First-principles data

According to r2SCAN molecular dynamics, the recoil ejection of SiCl2 from the surface of clean Si(100)-p(2×2) buckled-dimer surface after addition of 8.5 Cl atoms per nm² (one run with SiCl2 recoiling as a unit at an initial 6.226 eV along the outward normal, bound to the surface by 2 Si–Si bonds, its Si starting 3.57 Å below the uppermost atom, 1.18 nm² supercell at 0 K) has a max. SiCl2 restoring force of 3.58 eV/Å, an upward displacement of the SiCl2 at maximum restoring force of 1.18 Å, an angle of departure from the surface normal as the recoiling SiCl2 comes clear of 34 °, a translational kinetic energy of SiCl2 parallel to the surface at the moment of escape of 0.08 eV, a rotational and vibrational kinetic energy of SiCl2 on leaving the surface of 0.06 eV and a total kinetic energy of the slab atoms at the moment the SiCl2 comes clear of 1.58 eV.